Calculated properties

Calculations on MnSr2SbO6 in I4/m, No. 87 with r2SCAN+U yield a formation energy of -2.53 eV per atom.
Calculations on MoVZn2RbO8 in P21/c, No. 14 with r2SCAN+U yield a formation energy of -2.07 eV per atom.
Calculations on In3Cd15Zr36N19 in P3m1, No. 156 with r2SCAN yield a formation energy of -1.10 eV per atom.
With HSE06+D3, we obtain for AlZn2CsTe4 in P3221, No. 154 a formation energy of -0.64 eV per atom.
Calculations on TiHfCa2O6 in R3, No. 146 with r2SCAN yield a formation energy of -3.54 eV per atom.
With r2SCAN, we obtain for Tl2Pd in I4/mmm, No. 139 a formation energy of -0.07 eV per atom.
Calculations on Al2MgGeSb4 in I-42m, No. 121 with r2SCAN+rVV10 yield a formation energy of -0.17 eV per atom.
Calculations on Sc4Hf3Zr2C6N2HF in R3m, No. 160 with r2SCAN yield a formation energy of -1.43 eV per atom.
With r2SCAN+rVV10, we obtain for K3OBr in Pnma, No. 62 (without spin polarization) a formation energy of -1.51 eV per atom.
Calculations on NbYSr2O6 in P21/c, No. 14 with r2SCAN yield a formation energy of -3.39 eV per atom.
With HSE06, we obtain for Ag2SiTe3 in Cmc21, No. 36 a formation energy of -0.17 eV per atom.
Calculations on Ir2NbTiB5 in P-3m1, No. 164 with r2SCAN yield a formation energy of -0.61 eV per atom.
With r2SCAN, we obtain for Ir2NiCo3 in Pm, No. 6 a formation energy of 0.01 eV per atom.
With HSE06, we obtain for TiScCaO4F in Pnma, No. 62 a formation energy of -3.49 eV per atom.
Calculations on SrAg6As2 in P4/mmm with r2SCAN yield a formation energy of -0.28 eV per atom.
Calculations on Mn2InSbO6 in R3 with r2SCAN+U yield a formation energy of -1.91 eV per atom.